Calculated properties

Calculations on Cu5InF8 (space group I-4) with DFT (r2SCAN) yield a lowest q = 0 optical phonon frequency ν_opt (minus sign if imaginary) of -75.22 cm^-1.
With EAM (force field), we obtain for TaNi5 (space group Cmmm) (-2.25% biaxial strain in the (001) plane, other dimensions held) a lowest q = 0 optical phonon frequency ν_opt (minus sign if imaginary) of 151.1 cm^-1.